Computed values

At the rev-vdW-DF2 level, CH$_2$C(O)O adsorbed on the Ru(10$\bar{1}$1) surface shows a shortest interfacial C–Ru bond, adsorbate C to surface Ru of 2.19 angstrom, a shortest interfacial O–Ru bond, adsorbate O to surface Ru of 2.06 angstrom, a longest intra-adsorbate C-H bond length of 1.11 angstrom, a C–C bond distance in the adsorbate of 1.45 angstrom and a longest intra-adsorbate C-O bond length of 1.36 angstrom.